Calculated properties

| Crystal | Space group | Method | Remark | Result |
|---|---|---|---|---|
| CeCdAsN | P4/nmm | DFT-r2SCAN | - | zz component of the N electric-field-gradient tensor in its principal axis system 0.58 ×10²¹ V/m²; N quadrupolar asymmetry parameter η_Q 0.00; magnitude of C_Q(N) 0.286 MHz; highest ν_NQR(N) 0.214 MHz |
| ScZr2Ni3Al3 | Amm2 | DFT-r2SCAN | - | N(E_F) 0.48 per eV per atom |
| KPt2S3 | R-3m | DFT-r2SCAN | - | zz component of the K electric-field-gradient tensor in its principal axis system -1.95 ×10²¹ V/m²; K quadrupolar asymmetry parameter η_Q 0.00; magnitude of C_Q(K) 2.84 MHz; highest ν_NQR(K) 1.42 MHz; zz component of the S electric-field-gradient tensor in its principal axis system -6.40 ×10²¹ V/m²; S quadrupolar asymmetry parameter η_Q 0.33 |
| CsYGeCl6 | P312 | r2SCAN+rVV10 | - | zz component of the Cs electric-field-gradient tensor in its principal axis system -3.93 ×10²¹ V/m²; Cs quadrupolar asymmetry parameter η_Q 0.00; magnitude of C_Q(Cs) 0.326 MHz; highest ν_NQR(Cs) 0.070 MHz; zz component of the Y electric-field-gradient tensor in its principal axis system 0.083 ×10²¹ V/m²; Y quadrupolar asymmetry parameter η_Q 0.00 |
| YCmS3 | Cmcm | DFT-r2SCAN | - | spacing between the uppermost valence band and the next one of like spin 0.31 eV |
| Ni4Nb2O9 | Pbcn | r2SCAN+U shifted to the HSE06 gap | - | a-axis refractive index at 589 nm 2.23; real part of the refractive index for E ∥ b at 589 nm 2.28; index of refraction for c-polarized light (589 nm) 2.29 |
| Zr2AlSi | P21/m | DFT-r2SCAN | metallic, and in good metals electrons carry most of the heat | bulk modulus divided by modulus of rigidity 1.60; speed of sound (longitudinal) 6.69 km/s; transverse sound velocity 3.91 km/s; Debye sound velocity v_D 4.33 km/s; Debye temperature 485 K; glass limit of κ_lat 1.1 W/m·K |
| Zn(NH3)CO3 | Pna21 | r2SCAN+rVV10 | - | electron effective mass along a 0.53 m_e; effective mass of electrons along the crystallographic c axis 0.67 m_e; conduction-band effective mass along b 0.67 m_e |
| LaSi3 | P63/mmc | DFT-r2SCAN | - | mean atoms-in-molecules (AIM) charge on La 1.47 e; mean atoms-in-molecules (AIM) charge on Si -0.49 e |
| SrNi2TeO6 | R3 | r2SCAN+U | - | Ni 3d PDOS per atom integrated over occupied states 8.2; barycentre of the filled part of the Ni 3d band referenced to the valence band edge E_v -2.70 eV; Te 5s PDOS per atom integrated over occupied states 0.7; barycentre of the filled part of the Te 5s band referenced to the valence band edge E_v -9.76 eV; Te 5p PDOS per atom integrated over occupied states 1.2; barycentre of the filled part of the Te 5p band referenced to the valence band edge E_v -5.65 eV |
| RbFeZrS3 | Cmcm | DFT-r2SCAN | - | Rb 4p PDOS per atom integrated over occupied states 6.0; rubidium 4p band centre (filled states only, Fermi level at zero) -11.99 eV; Fe 3d PDOS per atom integrated over occupied states 6.6; iron 3d band centre (filled states only, Fermi level at zero) -2.91 eV; Zr 4d PDOS per atom integrated over occupied states 2.8; S 3p PDOS per atom integrated over occupied states 4.8 |
| K3MnBrF6 | P4/mbm | r2SCAN+U | - | magnitude of C_Q(Br) 1.41 MHz; highest ν_NQR(Br) 0.705 MHz |